Computed values

[r2SCAN molecular dynamics] clean Si(100)-p(2×2) (buckled dimers) + 1.7 HF/nm², recoil ejection of F from the surface, kick along the outward normal to the F atom, which has 1 F-Si bond to the surface and is outermost, 1.18 nm² cell at 0 K, one trajectory after a recoil of 6.825 eV: mag. moment on the F (atomic spheres, 6.76 fs) = 0.00 Bohr magnetons, mag. moment on the F (atomic spheres, 14.83 fs) = 0.00 Bohr magnetons, mag. moment on the F (atomic spheres, 23.83 fs) = 0.00 Bohr magnetons, mag. moment on the F (atomic spheres, 35.83 fs) = 0.44 Bohr magnetons, mag. moment on the F (atomic spheres, 49.33 fs) = 0.49 Bohr magnetons
[r2SCAN molecular dynamics] fluorinated monoclinic HfO2(001), with 7.6 bridging F per nm², recoil ejection of F from the surface, kick along the outward normal to the F atom, which has 2 F-Hf bonds to the surface and is outermost, 1.06 nm² cell at 0 K, one trajectory after a recoil of 8.735 eV (remark: the fragment may still share charge with the slab where its flight was stopped): mag. moment on the F (atomic spheres, 5.84 fs) = 0.00 Bohr magnetons, mag. moment on the F (atomic spheres, 12.28 fs) = 0.00 Bohr magnetons, mag. moment on the F (atomic spheres, 18.36 fs) = 0.00 Bohr magnetons, mag. moment on the F (atomic spheres, 26.66 fs) = 0.00 Bohr magnetons, mag. moment on the F (atomic spheres, 36.08 fs) = 0.00 Bohr magnetons, mag. moment on the F (atomic spheres, 44.72 fs) = 0.29 Bohr magnetons
[r2SCAN molecular dynamics] Si0.5Ge0.5(100)-(2×1), with one H on each dimer atom, then modified (H replaced by F: 0.8 per nm²), recoil ejection of F from the surface, kick along the outward normal to the F atom, which has 1 F-Si bond to the surface and lies 0.06 Å below the highest atom, 1.22 nm² cell at 0 K, one trajectory after a recoil of 6.773 eV: mag. moment on the F (atomic spheres, 6.77 fs) = 0.00 Bohr magnetons, mag. moment on the F (atomic spheres, 14.83 fs) = 0.00 Bohr magnetons, mag. moment on the F (atomic spheres, 23.83 fs) = 0.00 Bohr magnetons, mag. moment on the F (atomic spheres, 35.83 fs) = 0.42 Bohr magnetons, mag. moment on the F (atomic spheres, 49.33 fs) = 0.47 Bohr magnetons, mag. moment on the F (atomic spheres, 64.33 fs) = 0.51 Bohr magnetons
[r2SCAN molecular dynamics] α-quartz SiO2(0001) with 9.7 geminal silanols per nm², then modified (added HF: 0.7 per nm²), recoil ejection of F from the surface, kick along the outward normal to the F atom, which has 1 F-Si bond to the surface and lies 2.44 Å below the highest atom, 1.44 nm² cell at 0 K, one trajectory after a recoil of 10.22 eV: mag. moment on the F (atomic spheres, 57.2 fs) = 0.43 Bohr magnetons, mag. moment on the F (atomic spheres, 70.7 fs) = 0.43 Bohr magnetons
[r2SCAN molecular dynamics] initially clean TiN(100) with 22.4 F atoms added per nm², recoil ejection of F from the surface, kick along the outward normal to the F atom, which has 1 F-Ti bond to the surface and is outermost, 0.71 nm² cell at 0 K, one trajectory after a recoil of 5.929 eV: mag. moment on the F (atomic spheres, 7.34 fs) = 0.00 Bohr magnetons, mag. moment on the F (atomic spheres, 16.66 fs) = 0.00 Bohr magnetons, mag. moment on the F (atomic spheres, 29.38 fs) = 0.33 Bohr magnetons, mag. moment on the F (atomic spheres, 42.86 fs) = 0.51 Bohr magnetons, mag. moment on the F (atomic spheres, 59.7 fs) = 0.58 Bohr magnetons